DFT results

Calculations on Zn-site Au in ZnO (N↑ − N↓ equivalent to 1 μB at q = +2 and 0 μB at q = +1) with DD-r2SCAN yield a trap level Et − Ev (2+/+) of 0.49 eV and a trap depth Ec − Et (2+/+) of 2.86 eV.